* Sr₂Au₄Al₃Ge in #115, Ga at the Ge position (Ga_Ge), sublattice concentration 1/4: DFT (r2SCAN) a-axis lattice constant 4.499 Å, c-axis lattice parameter 10.49 Å, average bond length at the dopant site (4 nearest neighbors) 2.636 Å, ΔV/V (per-atom volumes) -0.206 %
* PtAg3 in Pm-3m, (311) surface, 3.6 Å film: HSE03 (remark: doubtful) D(E) averaged from about 0.2 eV below to about 0.2 eV above EF 0.290 states/eV per atom
* KReBr6 in R-3: r²SCAN+rVV10 D(E) averaged from about 0.4 eV below to about 0.4 eV above EF 0.462 states/eV per atom, electron spin polarization in an energy window around EF 86.39 %, highest spin magnetic moment among all atomic sites 1.793 Bohr magnetons
* LaCo₂Zn₅, (010) film, around 7 Å in thickness, indices relative to the ordered structure's axes: hybrid DFT (HSE06) (remark: doubtful) D(E) averaged from about 0.2 eV below to about 0.2 eV above EF 0.365 states/eV per atom